First-principles data

[transition-state theory on rev-vdW-DF2 on r2SCAN+rVV10 geometries] free-standing porous h-BN monolayer (one six-atom ring missing, 6 edge atoms capped with one H each) interacting with a single O2 molecule (remark: not checked against measurements; the molecule can also react with the sheet; rough, by a factor of ten or more; no tunnelling): base-10 logarithm of the membrane-crossing rate per opening in s⁻¹ from the gas phase at 1 bar and 25 °C = -12.4, base-10 logarithm of the membrane-crossing rate per opening in s⁻¹ from the gas phase at 1 bar and 400 °C = -2.5
[transition-state theory on RPBE-D3(0) on r2SCAN+rVV10 geometries] single Cl2 molecule on freestanding graphene with a pore formed by removing one six-carbon ring and substituting O for the 6 edge atoms (remark: not checked against measurements; rough, by a factor of ten or more; no tunnelling): base-10 logarithm of the membrane-crossing rate per opening in s⁻¹ from the gas phase at 1 bar and 25 °C = -7.9, base-10 logarithm of the membrane-crossing rate per opening in s⁻¹ from the gas phase at 1 bar and 400 °C = -0.7
[transition-state theory on HSE06-D3(BJ) on r2SCAN+rVV10 geometries] pristine freestanding hexagonal SiO2 bilayer with one NH3 molecule on it (remark: not checked against measurements; rough, by a factor of ten or more; no tunnelling): base-10 logarithm of the membrane-crossing rate per opening in s⁻¹ from the gas phase at 1 bar and 25 °C = -11.7, base-10 logarithm of the membrane-crossing rate per opening in s⁻¹ from the gas phase at 1 bar and 400 °C = -2.2
[transition-state theory on r2SCAN+rVV10] one Ne atom on free-standing graphene with a 21.8° tilt boundary of pentagons and heptagons (remark: not checked against measurements; rough, by a factor of ten or more; no tunnelling): base-10 logarithm of the membrane-crossing rate per opening in s⁻¹ from the gas phase at 1 bar and 25 °C = -213.1, per-pore permeation prefactor as log₁₀(A/s⁻¹), from the free gas at 25 °C and 1 bar = 4.4, base-10 logarithm of the membrane-crossing rate per opening in s⁻¹ from the gas phase at 1 bar and 400 °C = -91.3, per-pore permeation prefactor as log₁₀(A/s⁻¹), from the free gas at 400 °C and 1 bar = 5.0